Simulation summary

r²SCAN on HSE06 geometries run on wurtzite AlN (#186), aluminum-site calcium next to nitrogen-site carbon (CaAl–CN), charge -1, spin 1/2, about C3v symmetry, nucleus: N with 3 Al at 1.82 to 1.84 Å and 1 Ca at 2.19 Å, 3.59 Å from the atom with the most spin, mean of 3 alike (remark: in a test radical the isotropic part was over 25% off the all-electron value) finished: isotropic hyperfine parameter A_iso of ¹⁴N = 0.43 MHz, dipolar hyperfine coupling T of ¹⁴N (A∥ = A_iso + 2T) = 0.31 MHz